compound, space group, case, functional, remark, result
Li3Lu2ScS6, P-31m, -, DFT-PBEsol, without LO-TO splitting, maximum zone-center phonon frequency (no LO-TO splitting) 381 cm^-1
MgCdTe2, P-4m2, -, DFT-r2SCAN, -, V/N 35 Å^3/atom
Cr2MoFe, R-3m, -, DFT-r2SCAN, doubtful, V/N 13 Å^3/atom
AlBNP, P3m1, +0.75% (0001) biaxial strain, DFT-r2SCAN, -, out-of-plane strain ε⊥ for the (0001) orientation -0.213 %
Rb2TaSI5, I4mm, keeping the Rb2TaSBr5 lattice, DFT-HSE06, without LO-TO splitting, maximum zone-center phonon frequency (no LO-TO splitting) 493 cm^-1
K5PS, P4/mmm, -, DFT-PBEsol, doubtful, ε∞ (isotropic average) 5.288; direction-averaged n(0) 2.300
ScCuOS, P4/nmm, -, SCAN+rVV10, -, formation energy -2.2 eV/atom
Al3GaO6, Pc, -2% [010] uniaxial strain, DFT-PBEsol, without LO-TO splitting, maximum zone-center phonon frequency (no LO-TO splitting) 797 cm^-1